DFT-HSE06 gives a substitutional Al impurity at the Sb site (Al_Sb) in Sb2O3 in Pccn (remark: further charges may be stable) an E(0/−2) - E_VBM of 2.76 eV and an E_CBM - E(0/−2) of 0.43 eV. r2SCAN with HSE06 band edges gives a B monovacancy (V_B) in Ag3BO3 in R-3c an E(−1/−2) - E_VBM of 1.89 eV, an E_CBM - E(−1/−2) of 0.32 eV, an E(−2/−3) - E_VBM of 2.07 eV and an E_CBM - E(−2/−3) of 0.15 eV.